{"compound": "bare Co(0001) surface", "system": "surface Co atom (bonded to 2 H and 9 Co; 0.1 Å above the adsorbate-free surface's top heavy atom) beside the adsorbed product of the step H2 → H* + H* (H2 dissociates at a bond to H), coverage 1.19 per nm²", "method": "RPBE ΔSCF on r2SCAN+rVV10 geometries", "remark": "its calibration, in a metal, may not carry over; the product may have lower forms; about the mean of a spin-split line", "Co 2p3/2 binding energy (referenced to the Fermi level, calibrated to one measured line) [eV]": 778.14}